| crystal | space group | method | result |
|---|---|---|---|
| Pd15GdSbSe31 | P1, No. 1 | HSE06 | calculated band gap 0.53 eV |
| Ta4LiNaTe3 | Cmcm, No. 63 | r2SCAN | volume 23.3 Å³ per atom |
| Pd2RhCo2 | I4/mmm, No. 139 | r2SCAN | net magnetic moment 1.18 μB per atom |
| GeNb7S16 | P-1, No. 2 | HSE06 | calculated least direct gap 0.39 eV |
| SnPt5Hf | P4/mmm, No. 123 | LDA | bulk modulus 219 GPa |
| Hf3ScRbN5 | R3m, No. 160 | r2SCAN | shear modulus 108 GPa; Young's modulus 267 GPa |
| Re2B3 | P-3m1, No. 164 | r2SCAN | shear modulus 276 GPa; Young's modulus 658 GPa |
| Zr16Te31 | P3m1, No. 156 | r2SCAN | bulk modulus 19 GPa |
| GaV5C2 | Immm, No. 71 | r2SCAN | density 6.39 g/cm³; energy above competing phases 48 meV/atom; cohesive energy 5.66 eV/atom; states at Fermi level 0.39 per eV per atom |
| SnIn2CdP4 | I-4, No. 82 | evGW0 | calculated band gap 1.24 eV |
| β-Ge3N4 | P63/m | HSE06 | calculated band gap 3.70 eV |
| Au3LuO6 | C2/m, No. 12 | r2SCAN | formation energy -1.11 eV per atom |